Computed values

nonpolar o-phase (Pbcn) HfO2 (111) film with 4 layers of metal ions and vacuum on both sides, indexed on a 4.9 × 5.7 × 5.2 Å cell, bare / PBEsol on r²SCAN+rVV10 geometries (remark: not checked against measurements; it may have no barrier to the lower form; only metastable) / γ_surf (mean of both faces) 1.4 J m⁻² / total energy relative to the bulk m-phase (P21/c) 648.7 meV per cation / vacuum-level difference ΔE_vac between the two sides (absolute value) 0.00 eV
vacuum-separated ZrO2 (110) slab containing 12 cation planes and constructed from the tetragonal structure (space group P42/nmc), indexed on a 3.6 × 3.6 × 5.2 Å cell, bare / one-shot HSE06 on r²SCAN+rVV10 orbitals and geometries (remark: not checked against measurements; it may have no barrier to the lower form; only metastable) / γ_surf (mean of both faces) 1.6 J m⁻² / total energy relative to the bulk m-phase (P21/c) 316.3 meV per cation
a free-standing (101) film of 5 cation layers cut from tetragonal (P42/nmc) Hf0.5Zr0.5O2, indexed on a 3.6 × 3.6 × 5.2 Å cell, Hf and Zr in alternate planes, with 1 HCl taken up on each face per 45 Å² cell / r²SCAN on r²SCAN+rVV10 geometries (remark: not checked against measurements) / γ_surf (mean of both faces, relative to the crystal and free HCl at 0 K) 0.6 J m⁻² / E_form from bulk monoclinic P21/c and free molecular HCl at 0 K 271.7 meV per cation / relative energy of the parent bulk polymorph, referenced to bulk monoclinic P21/c 114.1 meV per cation / average adsorption energy E_ads per HCl molecule, referenced to the clean slab (negative if favourable) -2.015 eV